Calculated properties

| Compound | Space group | Case | Theory | Remark | Lattice relaxation energy in charge state -1, starting from the relaxed structure of charge state -2 [eV] | Huang–Rhys factor on the q = -1 potential energy surface, starting from the q = -2 structure |
|---|---|---|---|---|---|---|
| CuAu-I ordered In$_{0.5}$Ga$_{0.5}$As | P$\bar{4}$m2, No. 115 | Ga vacancy defect ($\mathrm{Vac_{Ga}}$), spin magnetic moments of 0 and 1 μB in charge states -1 and -2, respectively | r²SCAN | the spin is unsure; may be a broken-symmetry spin state; depends on the cell's size; from an extrapolated curve; such values missed their lab check | 0.08 | 8.2 |